Within r²SCAN, Ru-99 Mossbauer data on AlRu₃La₂ [P6₃/mmc] is found to have a Ru Mössbauer isomer shift with respect to ruthenium metal of -0.05 mm/s, a Ru quadrupole coupling constant of -0.52 mm/s, a principal component of the electric field gradient at the ruthenium site of -6.65 ×10²¹ V/m² and an EFG asymmetry parameter η at the Ru site of 0.62.

Within r²SCAN, Na₄KCl₅ [R3̄m] is found to have an energy above hull (E_hull) of 12 meV atom⁻¹, a cohesive energy per atom of 3.28 eV atom⁻¹ and a calculated density of 2.16 g/cm^3.

Within r²SCAN, Pd₄MnMo [P4/mmm] is found to have a plasma energy of 4.37 eV, an rms Fermi velocity ⟨v_F²⟩^(1/2) of 5.17 ×10⁵ m/s, a ρ_0 × λ of 14.8 ×10⁻¹⁶ Ω m², a minimum plasma frequency of 2.59 eV, an ω_p,max of 5.03 eV and a product of bulk resistivity and mean free path (ρ_0λ) along the optimal axis of 11.7 ×10⁻¹⁶ Ω m².

Within r²SCAN, MoMnInC [P-3m1] is found to have an avg. Bader vol. (Mo) of 14.4 Å3, an avg. Bader vol. (Mn) of 10.6 Å3, an avg. Bader vol. (In) of 20.1 Å3 and an avg. Bader vol. (C) of 9.8 Å3.